I41/amd LuPO4(100) on P63/mmc WSe2(0001) was studied in r2SCAN+rVV10 with HSE06 band edges, where its valence band offset ΔE_v (positive if lower in WSe2) equals -3.77 eV and its conduction band offset ΔE_c (positive if lower in WSe2) equals 3.10 eV. Within r2SCAN+rVV10, a face-centered cubic Al(110)/monoclinic Ga2O3(100) junction, fit 2 is found to have a shortest distance across the interface of 1.85 Å and an interface dipole Δ of 0.493 eV. Within r2SCAN+rVV10, a cubic SrTiO3(100)/B1 MgO(100) junction is found to have a work of interfacial separation of 0.751 J m-2, a shortest distance across the interface of 1.93 Å and an interface dipole Δ of 0.407 eV. Within PBEsol, Mg2Ir2B [Immm] is found to have a formation energy per atom of -0.5 eV atom⁻¹. a tetragonal FePd(001)/cubic SrTiO3(100) junction was studied in r2SCAN+rVV10 (remark: this method failed a lab check: work of separation), where its work of interfacial separation equals 3.10 J m-2. Within r2SCAN+rVV10, Al2O3(01−12) (corundum structure) with a Nb(110) overlayer is found to have a film–substrate separation of 2.05 Å. 4H-SiC covered by a-SiZrO4 was studied in r2SCAN (remark: a learned potential made the glass), where its dielectric layer mass density equals 3.39 g cm⁻³ and its insulator ε_∞ equals 2.97. Within r2SCAN with HSE06 band edges, Zr5Si3 on GaP(110) (remark: this method failed a lab check: a barrier's change between two contacts on one III–V crystal; this method failed a lab check: a barrier's change between two nitrides or other such compounds on Si or Ge) is found to have an electron barrier height of 1.08 eV and a hole barrier height of 1.15 eV. a cubic LiCl(100)/tetragonal NiSi3P4(102) junction was studied in r2SCAN+rVV10, where its work of interfacial separation equals 0.200 J m-2, its shortest distance across the interface equals 2.90 Å and its interface dipole Δ equals -0.0956 eV. CsLaO2 [R-3m] was studied in r2SCAN, where its density equals 5.94 g cm⁻³, its ΔE vs. competing phases equals -70 meV per atom and its cohesive energy (E_coh) equals 5.37 eV atom⁻¹. a bilayer with In2Se3-oct on top of GaSe was studied in r2SCAN+rVV10, where its interface binding energy equals 12.5 meV/Å², its interfacial distance equals 3.50 Å and its interface dipole Δ equals 0.161 eV. the cubic FeCo(110)/γ-Mg2GeO4(110) interface was studied in r2SCAN+rVV10 with HSE06 band edges (remark: this method failed a lab check: a barrier's change between two metals on one substrate), where its electron barrier height equals 2.16 eV and its hole barrier height equals 3.09 eV. PbHg4CdZn3Sn3O16 [P2] was studied in HSE06, where its computed bandgap energy equals 1.3 eV. the cubic Nb3Pt(100)/cubic LiCl(100) interface was studied in r2SCAN+rVV10 with HSE06 band edges (remark: this method failed a lab check: a barrier's change between two metals on one substrate), where its electron barrier height equals 3.33 eV and its hole barrier height equals 4.56 eV. a hexagonal Ti(10-11)/sillenite-type Bi12GeO20(110) junction was studied in r2SCAN+rVV10 (remark: this method failed a lab check: work of separation), where its work of interfacial separation equals 3.84 J m-2. Sc5Ti6B10C6 [P-3m1] (partner: Cu(001)) was studied in r2SCAN, where its r2SCAN work of adhesion to Cu(001) equals 4.17 J m-2. a rhombohedral Al2O3(0001)/hexagonal WS2(0001) heterostructure, fit 2 was studied in r2SCAN+rVV10 with HSE06 band edges, where its valence band offset ΔE_v (positive if lower in WS2) equals -1.76 eV and its conduction band offset ΔE_c (positive if lower in WS2) equals 4.93 eV. F-43m AlAs(110) on Fd-3m Gd2Ti2O7(110) was studied in r2SCAN+rVV10 with HSE06 band edges (remark: 4f levels left out), where its valence band offset ΔE_v (positive if lower in Gd2Ti2O7) equals 1.86 eV and its conduction band offset ΔE_c (positive if lower in Gd2Ti2O7) equals -0.649 eV. a cubic Li2Te(111)/cubic CdTe(111)B heterostructure, fit 2 was studied in r2SCAN+rVV10 with HSE06 band edges, where its valence band offset ΔE_v (positive if lower in CdTe) equals -0.665 eV and its conduction band offset ΔE_c (positive if lower in CdTe) equals 0.964 eV. Within r2SCAN+rVV10 with HSE06 band edges, P4/nmm PbClF(001) on I4/mmm CaO2(001) is found to have a valence band offset ΔE_v (positive if lower in CaO2) of -1.52 eV and a conduction band offset ΔE_c (positive if lower in CaO2) of -2.35 eV. Within r2SCAN+rVV10, a hexagonal Ru(10-10)/cubic SrO(100) junction, fit 2 is found to have a shortest distance across the interface of 2.05 Å and an interface dipole Δ of 2.87 eV. GaN covered by a-Si0.7Al0.3O1.85 was studied in r2SCAN with hybrid band edges (remark: a learned potential made the glass), where its hole injection barrier equals 1.79 eV. Within r2SCAN, Ni4Zn2Si [P4/mmm] is found to have a formation energy per atom of -0.3 eV atom⁻¹. a face-centered cubic Al(100)/hexagonal PbI2(0001) junction was studied in r2SCAN+rVV10 (remark: this method failed a lab check: work of separation), where its work of interfacial separation equals 0.241 J m-2. a cubic ZnS(110)/orthorhombic LiC(101) heterostructure was studied in r2SCAN+rVV10 with HSE06 band edges, where its valence band offset ΔE_v (positive if lower in LiC) equals 1.42 eV and its conduction band offset ΔE_c (positive if lower in LiC) equals 0.183 eV. P42/mnm CrO2(100) on Pm-3m ScPt3(100) was studied in r2SCAN+rVV10, where its work of interfacial separation equals 3.15 J m-2, its shortest distance across the interface equals 1.97 Å and its contact potential difference equals 1.87 eV. Within r2SCAN+rVV10, a monoclinic HfS3(001)/monoclinic ZrS3(001) junction is found to have a work of interfacial separation of 0.338 J m-2, a shortest distance across the interface of 3.61 Å and an interface dipole Δ of -0.00491 eV. Within r2SCAN+rVV10, a hexagonal MoC(10-10)/hexagonal AlN(10-10) junction, fit 2 (remark: this method failed a lab check: work of separation) is found to have a work of interfacial separation of 2.16 J m-2. Within HSE06 + spin-orbit coupling, the interface of In0.875Ga0.125As with InP on a (001) In0.625Al0.375As substrate is found to have a conduction band offset ΔE_c (positive if lower in In0.875Ga0.125As) of 0.459 eV, a valence band offset ΔE_v (positive if lower in InP) of 0.487 eV, a computed band gap E_g of In0.875Ga0.125As of 0.362 eV and a computed band gap E_g of InP of 1.31 eV. NiSi2 on GaP(001) was studied in r2SCAN with HSE06 band edges (remark: this method failed a lab check: a barrier's change between two contacts on one III–V crystal; this method failed a lab check: a barrier's change between two nitrides or other such compounds on Si or Ge), where its electron barrier height equals 1.59 eV and its hole barrier height equals 0.641 eV. Within r2SCAN+rVV10, Ti4Ni2O [Fd-3m] (partner: Mg(0001)) is found to have a work of adhesion to Mg(0001) (r2SCAN+rVV10) of 3.06 J m-2. R-3m PtTe(0001) on Fm-3m NaBr(110) was studied in r2SCAN+rVV10, where its shortest distance across the interface equals 3.36 Å and its interface dipole Δ equals 0.0413 eV.